## gaseous Ga(OAc)⁻, doublet, anion of: (acetato)gallium
ωB97X-D3(BJ) results
remark: more diffuse functions might bind the anion more; the ion is at best metastable
shortest Ga–O bond length (central atom to ligand): 2.263 angstrom
largest Ga–O separation between centre and ligand: 2.395 angstrom
angle subtended at Ga by two O atoms: 57 °

## gaseous Ga(acac)2, name: bis(acetylacetonato)gallium
ωB97X-D3(BJ) results
shortest Ga–O bond length (central atom to ligand): 1.798 angstrom
largest Ga–O separation between centre and ligand: 1.890 angstrom
O-Ga-O bond angle (min.): 96 °
largest O–Ga–O bond angle: 113 °

## gaseous [Ga(OtBu)3]2
PBE0-D3(BJ) results
shortest Ga-O bond length (center to ligand): 1.785 angstrom
maximum centre–ligand Ga–O bond distance: 1.926 angstrom
intrinsic atomic orbital partial charge on the central gallium: 1.13 e
central-atom Ga charge from Bader charge analysis: 1.96 e
through-space distance between the two central atoms: 2.932 angstrom

## gaseous Ga(O2CH)3⁻, doublet, rearranged, anion of: tris(formato)gallium
ωB97X-D3(BJ) results
shortest d(Ga–O): 1.929 angstrom

## gaseous Ga(acac)3⁻, doublet, anion of: tris(acetylacetonato)gallium
ωB97X-D3(BJ) results
shortest Ga–O bond length (central atom to ligand): 1.891 angstrom
largest Ga–O separation between centre and ligand: 2.032 angstrom
O-Ga-O bond angle (min.): 86 °
largest O–Ga–O bond angle: 174 °

## gaseous Ga(OAc)3⁺, doublet, rearranged, cation of: tris(acetato)gallium
ωB97X-D3(BJ) results
shortest d(Ga–O): 1.924 angstrom